Computed values

| Compound | Symmetry | Functional | Volume-normalised absorption cross-section of a small spherical particle in water over 400–700 nm [μm²/μm³] | Volume-normalised absorption cross-section of a small spherical particle in water over 700–1350 nm [μm²/μm³] |
|---|---|---|---|---|
| Ta5AlP2 | I4/mcm, #140 | r²SCAN | 13 | 5.3 |